Compound  Case  Method  Remark  Result
vacuum-separated Hf0.5Zr0.5O2 (001) slab containing 6 cation planes and constructed from the non-centrosymmetric orthorhombic structure (space group Pca2_1)  polar c axis, alternate Hf and Zr layers, 1 × 2 in-plane cell, OH⁻/H⁺ passivation (2 of each, OH⁻ on the positive face, H⁺ on the negative face), 2 Sc-for-Hf substitution and 1 O vacancy per 53 Å² cell, dopants in the middle of the film  LDA on r²SCAN+rVV10 geometries  not checked against measurements; includes a rearrangement of a face  energy of solution of Sc from cubic bixbyite Sc2O3, releasing monoclinic HfO2 0.212 eV per Sc
a free-standing (10-10) film of 6 cation layers cut from wurtzite (P63mc) GaN  2×1 cell, bare, doped with 1 Sc for Ga per 33 Å² cell, dopants in the outermost cation layer  r²SCAN+rVV10  not checked against measurements  solution energy (taking up rock-salt ScN and giving off wurtzite GaN) 0.660 eV per Sc; E_vac offset change vs. undoped film (dopant-side face − far face) -1.72 eV